* hexagonal Sr2NiCuP2 (P-6m2, No. 187): HISS bulk modulus K 78 GPa
* tetragonal AgPN2 (I-42d, No. 122): GAM bulk modulus K 169 GPa
* orthorhombic aluminum vanadate (Cmcm, No. 63): PET-OMAD-S (machine-learned potential) bulk modulus K 110 GPa
* RhCu (I41/amd): GGA-PBEsol bulk modulus K 226 GPa
* rhombohedral Ca2Ir3Si (R-3m, No. 166): PET-MAD-S 1.6 (machine-learned potential) bulk modulus K 156 GPa
* monoclinic Cs2CaCd2Te4 (C2/m, No. 12): PET-MAD-S 1.6 (machine-learned potential) bulk modulus K 20 GPa
* tetragonal La3AlO (P4/mmm, No. 123): HSE bulk modulus K 60 GPa
* tetragonal Zr2VRh (P4/mmm, No. 123): GGA-PBEsol bulk modulus K 156 GPa
* cubic Nb6IrRh (Pm-3, No. 200): GGA-PBEsol bulk modulus K 229 GPa
* orthorhombic BaF2 (Pnma): r²SCAN bulk modulus K 62 GPa; vs expt.: bulk modulus 79 GPa (PbCl2 type)
* Mg2AlNO2 (Cmc21): SevenNet-l3i5 (machine-learned potential) bulk modulus K 128 GPa
* Sr2SnI6 (C2/m): PET-OMat-S+D3(BJ) (machine-learned potential) bulk modulus K 13 GPa